Formula; System; Method; Result
tetragonal (P42/nmc) Hf0.5Zr0.5O2 with Lu on 6.25% of the cation sites and compensating vacancies on 1.56% of the O sites; clamped to the polar phase's (111) plane at 0% biaxial strain, in its own lowest orientation, one quasi-random Hf15Zr15Lu2O63 cell; r2SCAN+rVV10; "Bader charge of Lu (average) 2.24 e; Bader charge of Hf (average) 2.73 e; Bader charge of Zr (average) 2.70 e; Bader charge of O (average) -1.36 e"
monoclinic (P21/c) Hf0.5Zr0.5O2 with Lu on 6.25% of the cation sites and compensating vacancies on 1.56% of the O sites; stress-free, one quasi-random Hf15Zr15Lu2O63 cell; r2SCAN+rVV10; "Bader charge of Lu (average) 2.20 e; Bader charge of Hf (average) 2.72 e; Bader charge of Zr (average) 2.68 e; Bader charge of O (average) -1.35 e"
tetragonal (P42/nmc) ZrO2 with Lu on 6.25% of the cation sites and compensating vacancies on 1.56% of the O sites; clamped to the polar phase's (001) plane at 0% biaxial strain, in its own lowest orientation, one quasi-random Zr30Lu2O63 cell; r2SCAN+rVV10; "Bader charge of Lu (average) 2.24 e; Bader charge of Zr (average) 2.69 e; Bader charge of O (average) -1.35 e"
polar orthorhombic (Pca21) Hf0.5Zr0.5O2 with Lu on 3.12% of the cation sites and Ta on 3.12% of the cation sites; stress-free, one quasi-random Hf15Zr15LuTaO64 cell; r2SCAN+rVV10; "Bader charge of Lu (average) 2.22 e; Bader charge of Hf (average) 2.73 e; Bader charge of Zr (average) 2.69 e; Bader charge of Ta (average) 3.04 e; Bader charge of O (average) -1.35 e"